First-principles data

According to r2SCAN+rVV10, AgI4LaO12 [Cc, No. 9] has a nearest-neighbour I–O distance of 1.80 Å, a nearest-neighbour Ag–O distance of 2.34 Å and a nearest-neighbour La–O distance of 2.39 Å.
At the r²SCAN level, La2Pd5Si3 [Cmc21, No. 36] shows a nearest-neighbour Pd–Si distance of 2.39 Å, a nearest-neighbour La–Pd distance of 3.13 Å and a nearest-neighbour La–Si distance of 3.13 Å.